r²SCAN predicts that CuMgO2 in Cmme, #67 has a bulk elastic modulus of 161 GPa.
r²SCAN-L gives Sr2P2Se6 in P2_1/c, #14 a ⟨σ_iso⟩ of ³¹P of 128 ppm and a site-to-site variation in ³¹P NMR shielding of 0 ppm.
r²SCAN gives the (1 1 4) facet of MnPd4Au3 in I4/mmm, #139 an electron work function of 5.05 eV.
r²SCAN with the gap of HSE06, with independent particles gives lanthanum oxytelluride in I4/mmm, #139 a largest principal value of the long-wavelength refractive index n∞ of 2.49 and a single-oscillator energy E0 of 5.7 eV.
r²SCAN predicts that LuMnSi in Pnma, #62 has a total magnetic moment per atom of 0.00 μB/atom.
r²SCAN gives the (10-10) surface of Ta2Cr3Si in P63/mmc (no spin) an electron work function of 4.51 eV.
GGA-PBEsol gives Sc3SiS2 in Immm, #71 a total magnetic moment per atom of 0.00 μB/atom.
r²SCAN gives HfZr5N6 in C2/m a ρ_calc of 8.30 g/cc, a decomposition energy (negative if stable) of 27 meV/atom, a cohesive energy (E_coh) of 7.23 eV atom⁻¹ and a N(EF) of 0.31 per eV per atom.
r²SCAN predicts that the (11-24) facet of BiCrTeO6 in P-31c, #163 has a surface energy of 1.06 J m-2.
Meep, on r²SCAN gives La2RhCu in P21/m an extinction ratio of the wire grid at 193 nm of 11.9 dB and a 193 nm transmittance as a wire-grid polarizer of 26 %.
r²SCAN+U with the gap of HSE06, with independent particles gives LuCu2O4 in I4_1/a, #88 a k (film, λ = 248 nm) of 1.26 and a film refractive index at 248 nm of 1.96.
HSE gives Gd2ZrO5 in Cmcm, #63 (remark: without scattering by spins) a HSE06 lattice thermal conductivity in the a direction at 300 K from the phonon BTE of 9.99 W/m·K, a κL along b at 300 K (BTE, HSE06) of 7.04 W/m·K, a phonon thermal conductivity along c at 300 K from Boltzmann transport calculations with the HSE06 hybrid functional of 11.35 W/m·K, an average isotopically pure lattice thermal conductivity at 300 K (BTE, HSE06) of 9.52 W/m·K and a κL along the highest-κL direction (BTE, HSE06, 300 K) of 11.35 W/m·K.